First-principles data

## amorphous Al<sub>2</sub>O<sub>3</sub> surface with an OH density of 7.2 nm⁻², MoO2Cl2 adsorbed on a full inhibitor layer of ethanethiol (bound by EtSH + OH* → C2H5S* + H2O; 4.5 per nm²), A = 1.11 nm², P = 10 Pa
transition-state theory on HSE06-D3(BJ)//r2SCAN+rVV10 results
remark: not checked against measurements; one patch of a glass that a learned potential made; the slab has a lower form; with estimated vibrations
log10(equilibrium coverage) of the molecularly adsorbed species at 400 °C, as a fraction of sites and with reactions neglected: -6.8

## clean TiN(100) surface, (benzene)(1,3-cyclohexadiene)ruthenium adsorbed on a full inhibitor layer of acetylacetone (enol) (bound by Hacac → C5H7O2* + ½ H2; 3.4 per nm²), A = 1.78 nm², P = 10 Pa
transition-state theory on rev-vdW-DF2//r2SCAN+rVV10 results
remark: not checked against measurements; its electronic state is in doubt; with estimated vibrations
log10(equilibrium coverage) of the molecularly adsorbed species at 250 °C, as a fraction of sites and with reactions neglected: -9.8